Computed values

When Ta in an interstitial position in beta-Si3N4 (charge 0, spin 1/2, about S6 symmetry, nucleus: N with 3 Si at 1.72 to 1.74 Å, 3.34 Å from the atom with the most spin, mean of 6 alike) is calculated with HSE06 hybrid DFT, the a_iso(¹⁴N) is 2.72 MHz, the ¹⁴N anisotropic hyperfine constant b (A∥ = a + 2b) is 0.57 MHz, the ¹⁴N nuclear quadrupole coupling constant is -2.33 MHz, the EFG asymmetry parameter η is 0.12, the Voronoi atomic spin population ρ is 0.021 electrons and the PAW-sphere s spin population of the atom is 0.001 electrons.
When Zn replacing Ga in GaN (charge 0, spin 1/2, about Cs symmetry, nucleus: N with 3 Ga at 1.91 to 1.93 Å and 1 Zn at 1.99 Å, 3.32 Å from the atom with the most spin, mean of 2 alike) is calculated with DD-PBE0 on HSE06 geometries, the a_iso(¹⁴N) is 1.83 MHz, the ¹⁴N anisotropic hyperfine constant b (A∥ = a + 2b) is 3.20 MHz, the ¹⁴N nuclear quadrupole coupling constant is -0.81 MHz and the Voronoi atomic spin population ρ is 0.059 electrons.
We ran r2SCAN on HSE06 geometries on B on Al's site next to a vacancy of Al in wurtzite AlN (P63mc) (charge 0, spin 3/2, about C1 symmetry, nucleus: N with 3 Al at 1.86 to 1.88 Å, 3.51 Å from the atom with the most spin) (remark: in a test radical the isotropic part was over 25% off the all-electron value) and found that its a_iso(¹⁴N) is 16.4 MHz and its ¹⁴N anisotropic hyperfine constant b (A∥ = a + 2b) is 10.7 MHz.